Computed values

Task: estimate the DFT (PBEsol) result for a neutral Au vacancy in CrAuF6 (R-3) (32-atom cell).
Answer: calculated ε(lowest unoccupied) − ε(highest occupied) 0.000 eV

Q: What does hybrid DFT (HSE06) give for ordered Sn<sub>0.5</sub>Ge<sub>0.5</sub>Se (Cm, #8) (remark: doubtful: the k-points may have missed a band edge, or a crossing of bands)?
A: The calculated ε(lowest unoccupied) − ε(highest occupied) is 0.174 eV.

Q: What does DFT (LDA) give for the point defect Ta<sub>Hf</sub> (next to 3 S and 3 Se) in ordered HfS<sub>0.5</sub>Se<sub>1.5</sub> (P3m1, #156) (1 in every 8 substituted) (remark: doubtful: the moment doesn't fit the electron count, so bands are partly filled on this k-mesh)?
A: The calculated ε(lowest unoccupied) − ε(highest occupied) is 0.000 eV.

Task: estimate the N12 result for the point defect Mn<sub>Al</sub> (site 4 of 4) in kyanite (Al<sub>2</sub>SiO<sub>5</sub>) (1 in every 8 substituted).
Answer: calculated ε(lowest unoccupied) − ε(highest occupied) 0.711 eV

Q: What does r2SCAN+D4 give for the point defect As<sub>Te</sub> (site 1 of 2) in Cd<sub>3</sub>Hg<sub>3</sub>S<sub>4</sub>Te<sub>2</sub> (P3m1, #156) (1 in every 6 substituted)?
A: The calculated ε(lowest unoccupied) − ε(highest occupied) is 0.000 eV.

Task: estimate the DFT (PBEsol) result for Be_O in hexagonal BaNiO3 (P63mc) (4.17% Be doping).
Answer: calculated ε(lowest unoccupied) − ε(highest occupied) 0.173 eV

Task: estimate the DFT (PBEsol) result for the point defect Se<sub>As</sub> (site 2 of 4) in BaIn<sub>2</sub>As<sub>2</sub> (P2/m, #10) (1 in every 16 substituted).
Answer: calculated ε(lowest unoccupied) − ε(highest occupied) 0.000 eV

Task: estimate the r2SCAN+D3(BJ) result for the point defect Te<sub>Se</sub> (6-fold site) in Bi<sub>8</sub>Se<sub>3</sub> (C2/m, #12) (1 in every 9 substituted).
Answer: calculated ε(lowest unoccupied) − ε(highest occupied) 0.000 eV